DFT results

[rev-vdW-DF2//r²SCAN+rVV10] diamond(111), with one H on each top C atom, etch step (*C)3CH + CH3(g) → (*C)3C• + CH4(g) (CH3• taking H), 0.88 nm² cell (remark: not checked against measurements): E_ads of the reactant (negative if bound) = -0.13 eV, overall reaction energy (isolated reactants to isolated products) = -0.33 eV, energy of the adsorbed products relative to the separated reactants = -0.48 eV, E_des of the gaseous product = 0.14 eV
[rev-vdW-DF2//r²SCAN+rVV10] β-Si3N4(0001) with 6.0 NH2 and 6.0 NH per nm², reaction Fe(CO)5 → Fe(CO)4* + CO (neutral ligand's displacement), 1.50 nm² cell (remark: not checked against measurements): reactant adsorption energy (negative if bound) = -0.35 eV, reaction energy ΔE, separated reactants → separated products = 0.62 eV, reaction energy ΔE, separated reactants → separated products, at the most favorable site found = 0.48 eV, reaction energy ΔE, separated reactants → adsorbed products (before desorption) = 0.60 eV, energy required to desorb the gaseous product = 0.01 eV
[rev-vdW-DF2//r²SCAN+rVV10] Si(111) surface with each topmost Si atom bonded to one H atom, etch step (*Si)SiH2F + H(g) → *Si• + SiH3F(g) (H• breaking the last Si-Si back bond), simulation box with 1.15 nm² in-plane area (remark: not checked against measurements): E_ads of the reactant (negative if bound) = -0.04 eV, overall reaction energy (isolated reactants to isolated products) = -1.06 eV, energy of the adsorbed products relative to the separated reactants = -1.29 eV, E_des of the gaseous product = 0.23 eV
[RPBE//r²SCAN+rVV10] hydroxylated α-cristobalite SiO2(101) (single silanols, 4.9 OH/nm²), reaction Mg-O-H* + GaMe3 → Mg-O-GaMe2* + CH4 (next cycle's ligand exchange; following O-H* + MgCp2 → O-Mg(C5H5)* + CpH and then O-Mg(C5H5)* + H2O → O-Mg(OH)* + CpH; the grafted Mg is bonded to two O and one OH of the surface), simulation box cross-sectional area: 1.63 nm2 (remark: not checked against measurements; the starting surface has a lower form): E_ads before reaction (negative = bound) = -0.43 eV, overall reaction energy ΔE (isolated reactants → isolated products) = -0.65 eV, ΔE (separated reactants → adsorbed products, before desorption) = -0.58 eV, ΔE_des (gaseous product) = -0.06 eV